First-principles data

LC-ωPBE-D3(BJ)/SMD//B3LYP-D4 predicts that the aqueous cleavage of the Sn-O bond of Sn(OH)3-OSn(OH)2CH3 (a cluster model of a tin-oxo resist) by HCl (3 further explicit waters, etchant at 1 mol/L, its parts already together, a path on which the metal first binds the new group) (remark: this method missed its lab check; the change with temperature is unreliable; the metal has fewer neighbors than in many solids, so may react far more easily than its film; the metal may hold too few waters; ωB97M-V's barriers on metals are below measured ones; forms with a further bridge, which can be much lower, were left out) has a log10 k (Eyring, per bond, k in s⁻¹, 80 °C, 1 M preassociated etchant) of 8.5.

B2GP-PLYP-D3(BJ)//ωB97X-D3(BJ) gives gaseous GeH3(OSiMe3) (name: (trimethylsiloxy)germane) (remark: not checked against measurements) an ionization energy without geometry relaxation of 9.99 eV and an adiabatic ionisation energy of 9.02 eV.

r2SCAN ΔSCF on r2SCAN+rVV10 geometries gives a C atom (bonded to H and 2 C, and to Al of the surface; one of 2 alike) of intact adsorbed RuCp2 on bare AlN (10-10) substrate (coverage 1.08 per nm²) (remark: its lab check passed, but had no case like this; partly dissociated, with a bond stretched by over 18%) a C 1s binding energy (referenced to the vacuum level of the adsorbate-free surface, calibrated to one measured line) of 289.46 eV.

RPBE on r2SCAN geometries gives germanium incorporated on the aluminum sublattice (Ge_Al) in Al3Sc in Pm-3m (rich limits set by the pure elements or spontaneous vacancies, ignoring other compounds) (remark: not checked against measurements) a defect formation energy of dissolved Ge, Al-rich chemical potentials, bulk Ge reference of 0.29 eV and a defect formation energy of dissolved Ge, Sc-rich chemical potentials, bulk Ge reference of -0.29 eV.

optB88-vdW//r2SCAN+rVV10 predicts that the reaction Hf(NMe2)4 → C8H23HfN4* + H* (by C-H scission; Hf(NMe2)4 = tetrakis(dimethylamido)hafnium) at a full inhibitor layer of ethanethiol (bound by EtSH → C2H5S* + ½ H2; 6.1 per nm²), less one molecule per cell, on clean Cu(111) (1.48 nm² cell) (remark: not checked against measurements; an unconfirmed saddle) has an energy of the transition state with respect to the separated reactants of 0.42 eV and an activation barrier from the adsorbed state of 1.38 eV.

a collision-limit estimate on PBE0-D3(BJ) predicts that the gas-phase reaction Si(GeH3)(OMe)3 → Si(OMe)3 + GeH3 (remark: not checked against measurements) has a log10(k∞,max/s⁻¹) at 200 °C of -16.2, a log10(k∞,max/s⁻¹) at 300 °C of -10.2 and a log10(k∞,max/s⁻¹) at 400 °C of -6.0.

B2GP-PLYP-D3(BJ)//ωB97X-D3(BJ) gives the gas-phase dissociative ionization e⁻ + FeF(CO)4 → Fe(CO)4⁺ + F + 2 e⁻ (remark: not checked against measurements; a ground state's spin is unsure) a thermodynamic threshold (T = 0 K) of 11.32 eV.

HSE06 (partly with r2SCAN force constants) + T-matrix and Boltzmann transport gives the fluorine interstitial (F_i) in GaP (charge -1, no free-carrier scattering) (remark: the same calculation in r2SCAN missed its lab check on dopants that give free carriers; the defect's scattering is probably a little low) a critical defect density nc for a 10% loss of lattice thermal conductivity (LTC) at 300 K of 3.1e+18 cm⁻³ and a critical defect density nc for a 50% loss of lattice thermal conductivity (LTC) at 300 K of 6.7e+19 cm⁻³.

LC-ωPBE-D3(BJ)/SMD//B3LYP-D4 gives the reaction HCl + Hf(OH)3(NH2) → NH3 + HfCl(OH)3 in aqueous solution (undissociated molecules at 1 mol/L in pure water, no explicit solvent) (remark: checked against only a few measurements) a reaction Gibbs energy ΔrG at 25 °C of -119.9 kJ/mol.

HSE06 on r2SCAN geometries predicts that an O atom (bonded to 3 In at 2.03 to 2.11 Å) in a-In-Zn-O (cation ratio In:Zn = 1:1) (defect-free, quenched sample 4) (remark: such values missed their lab check; a learned potential made the glass) has an oxygen-17 quadrupolar coupling C_Q of 5.29 MHz.

optB86b-vdW gives a 5-layer stack of WSe2 in AbA CaC AcA BaB AbA stacking (sites lettered from the bottom, anions in capitals) (remark: not checked against measurements) a VBM relative to the vacuum level above of -5.009 eV and a conduction-band minimum (CBM) measured from the upper-surface vacuum level of -3.951 eV.

optB88-vdW//rev-vdW-DF2 gives transfer of CH2CHCH from adsorbed Co(CH2CHCH) to the Co(0001) surface, leaving a Co adatom (remark: the same calculation in rev-vdW-DF2 missed its lab check; the saddle has no imaginary mode on a rigid slab) an ETS − EIS, with the adsorbed reactant as initial state of 0.07 eV.

r2SCAN+rVV10 gives an O atom (in C5H13AlO; bonded to C and Al, and to Si of the surface) of reacted AlMe2(OiPr) (turned into C5H13AlFO (with F from the slab, on Si)) on 2×1-reconstructed Si(100) slab with both atoms of every dimer singly F-terminated (coverage 0.85 per nm²) (remark: other products may be lower) a bonded O–C distance of 1.49 Å, a bonded O–Al distance of 1.96 Å, a bond length between adsorbate O and surface Si of 1.70 Å and a height above the topmost non-hydrogen atom of the adsorbate-free surface of 0.2 Å.

HSE06 predicts that a native aluminum interstitial (Al_i) in sapphire (Al2O3) (charge +2, spin 1/2, about C3 symmetry, nucleus: O with 4 Al at 1.83 to 2.01 Å, 2.29 Å from the atom with the most spin, mean of 3 alike) (remark: this charge is never the stable one) has an isotropic ¹⁷O hyperfine constant A_iso of -178 MHz, an A_dip(¹⁷O) (A∥ = A_iso + 2A_dip) of -16.9 MHz, an e²qQ/h for ¹⁷O of -1.40 MHz, an EFG asymmetry (Vxx − Vyy)/Vzz of 0.29, a Voronoi spin population of the atom of 0.120 electrons and a s contribution to the site's PAW-sphere spin magnetisation of 0.019 electrons.

r2SCAN on r2SCAN+rVV10 geometries predicts that one HCl molecule in Si32C16O48H32 model of organosilicate glass (SiCOH) in which one bridge in four is CH2 (remark: not checked against measurements; the glass is a bond-switching model) has a ΔE_sol (free gas → lowest-energy site, negative if exothermic, median over 5 cells) of -0.27 eV.

PBE0-D3(BJ)/SMD//B3LYP-D4 gives the SiH(GeH3)(OH)-GeH3 + CH3C(O)OOH reaction in water (Si-Ge bond oxidation, cluster model of SiGe) (3 further explicit waters, etchant at 1 mol/L, multistep oxidation) (remark: this method missed its lab check) a ΔG of the reactant complex vs. separated reactants (25 °C) of 11.9 kJ/mol, a ΔG for forming the first intermediate, an adduct, from the separate reactants at 25 °C of 70.7 kJ/mol, a Gibbs free energy change from the separated reactants to the second intermediate, an adduct, at 25 °C of 38.8 kJ/mol, a Gibbs energy of the third transition state relative to the separated reactants (Si-O forms, Ge-O forms, Si-Ge breaks and O-O breaks, 25 °C) of 67.7 kJ/mol and a ΔG(separated reactants → product complex) at 25 °C of -423.0 kJ/mol.